Simulation summary

Q: What does r²SCAN give for Ba3Dy2O6 (space group I4/mmm, no. 139) (remark: 4f moments left out)?
A: The net spin moment is 0.00 μB/atom.

Task: estimate the r²SCAN result for Na2CdSiO4 (space group I-42m).
Answer: net spin moment 0.00 μB/atom

Task: estimate the r²SCAN result for O4VY (space group I4_1/amd, no. 141).
Answer: net spin moment 0.00 μB/atom

Task: estimate the r²SCANh result for GeHfTe3 (space group Pnma, no. 62).
Answer: net spin moment 0.00 μB/atom

Task: estimate the r²SCAN+rVV10 result for BiCl2O2Tb (space group P4mm, no. 99) (remark: 4f moments left out).
Answer: net spin moment 0.00 μB/atom

Task: estimate the r²SCAN+rVV10 result for ordered Mg0.4Cd0.6Te0.2S0.8 (space group I-4m2, no. 119).
Answer: net spin moment 0.00 μB/atom

Task: estimate the r²SCAN result for Ga5Ir6Mg (space group Cmmm, no. 65).
Answer: net spin moment 0.00 μB/atom

Q: What does r²SCANh give for Ag15Ga16NaS24Te8 (space group P1, no. 1)?
A: The net spin moment is 0.00 μB/atom.

Task: estimate the r²SCAN result for CCr2Ga (space group P6_3/mmc, no. 194).
Answer: net spin moment 0.00 μB/atom

Task: estimate the r²SCAN result for Co7MgPd24 (space group Pm-3m, no. 221).
Answer: net spin moment 0.70 μB/atom

Q: What does HSE give for lead-tin yellow type I (O4Pb2Sn) (space group P4_2/mbc, no. 135)?
A: The net spin moment is 0.00 μB/atom.

Task: estimate the r²SCAN+rVV10 result for O4WZr (space group P-1, no. 2).
Answer: net spin moment 0.00 μB/atom

Q: What does r²SCAN give for Ca3Pd7Si4 (space group C2/m, no. 12)?
A: The net spin moment is 0.00 μB/atom.

Q: What does r²SCAN+rVV10 give for anti-K2NiF4-type Ca4OSb2?
A: The net spin moment is 0.00 μB/atom.

Q: What does r²SCAN give for NaCl-type SnTe?
A: The net spin moment is 0.00 μB/atom.

Task: estimate the r²SCAN result for GaO4ScZn (space group R3m, no. 160).
Answer: net spin moment 0.00 μB/atom

Q: What does r²SCAN give for Mo2Pd3 (space group C2/m, no. 12)?
A: The net spin moment is 0.00 μB/atom.

Q: What does r²SCAN+rVV10 give for Sc2InSe (space group P4/nmm)?
A: The net spin moment is 0.00 μB/atom.

Task: estimate the r²SCANh result for MnO16Sn7 (space group Immm, no. 71).
Answer: net spin moment 0.00 μB/atom

Q: What does r²SCAN give for N2Ta (space group Pcca, no. 54)?
A: The net spin moment is 0.00 μB/atom.

Task: estimate the r²SCAN result for BaIn2PdSn (space group I4mm, no. 107).
Answer: net spin moment 0.00 μB/atom

Q: What does r²SCAN give for Ce2Zn (space group I4/mmm, no. 139)?
A: The net spin moment is 0.97 μB/atom.

Q: What does r²SCAN+rVV10 give for Ca4CdSe5 (space group R3m, no. 160)?
A: The net spin moment is 0.00 μB/atom.

Q: What does revTPSS give for L12 AgCu3?
A: The net spin moment is 0.00 μB/atom.

Task: estimate the r²SCAN result for Ca3CePt4 (space group I4/mmm, no. 139) (remark: the magnetic order is undecided).
Answer: net spin moment 0.11 μB/atom

Task: estimate the r²SCAN+rVV10 result for Rh3SbTe (space group Pmc2_1, no. 26).
Answer: net spin moment 0.00 μB/atom

Q: What does r²SCAN+rVV10 give for HSTh (space group I4/mmm, no. 139) (remark: the magnetic order is undecided)?
A: The net spin moment is 0.16 μB/atom.

Task: estimate the r²SCAN+rVV10 result for Al4O7Sn (space group C2/c, no. 15).
Answer: net spin moment 0.00 μB/atom

Task: estimate the r²SCAN+rVV10 result for Ga7Li2 (space group C2/m, no. 12).
Answer: net spin moment 0.00 μB/atom

Q: What does r²SCAN+rVV10 give for RbCuO (space group I4/mmm)?
A: The net spin moment is 0.00 μB/atom.

Task: estimate the r²SCAN+rVV10 result for F2NaNbO2 (space group P2_1/c, no. 14).
Answer: net spin moment 0.00 μB/atom

Task: estimate the r²SCAN result for Ga2Mg3S6 (space group R-3m, no. 166).
Answer: net spin moment 0.00 μB/atom